formula; symmetry; case; functional; remark; three-axis average of the transverse orbital MR at a field-mean free path product of 100 T nm [%]; three-axis average of the transverse orbital MR at a field-mean free path product of 1000 T nm [%]; orbital Δρ∥/ρ0 averaged over three axes at Bℓ = 100 T·nm [%]; orbital Δρ∥/ρ0 averaged over three axes at Bℓ = 1000 T·nm [%]
Ca2Pd2Ag; Immm; r2SCAN structure, axes a < b < c; r2SCAN + Boltzmann transport with a constant mean free path; not checked against measurements; 0.81; 32; 0.25; 8.6
cubic rhenium monosilicide; P213; geometry optimized at the r²SCAN level; r2SCAN + Boltzmann transport with a constant mean free path; not checked against measurements; 0.52; 25; 0.16; 7.8